Calculated properties

NbTe2I2 (space group P-1), no spin by r²SCAN+rVV10 -> atomic volume 34 Å^3/atom
stannite-type Cu₂CdSnTe₄ by r²SCAN+rVV10 -> atomic volume 30 Å^3/atom